crystal; symmetry; method; bulk modulus [GPa]
LiCu12Al16; I-43m; PBEsol; 112
thorium sesquisulfide; Pnma; r2SCAN; 99
Sc3TiB8; Fmmm; r2SCAN; 210
Y2ZnGaSiAsO2; R3m; r2SCAN+rVV10; 98